Formula  Theory  Remark  ΔE_elec of reaction [eV]  ΔrG at 200 °C, pi = 1 bar for every gas [eV]  ΔrG at 300 °C, pi = 1 bar for every gas [eV]  ΔrG at 400 °C, pi = 1 bar for every gas [eV]
Ru(PF3)5(g) + 15 CH3CH2OH(g) → Ru(s) + 15 CH3CHO(g) + 5 PH3(g) + 15 HF(g)  optB88-vdW//rev-vdW-DF2  this method missed its lab check, putting depositions too far uphill  22.61  5.53  2.61  -0.33
reaction MoOCl3(g) + Al(CH3)3(g) → Mo(s) + AlCl3(g) + CO(g) + 1/2 H2(g) + 2 CH4(g)  RPBE//rev-vdW-DF2  this method missed its lab check, putting depositions too far uphill  -1.63  -2.86  -3.09  -3.31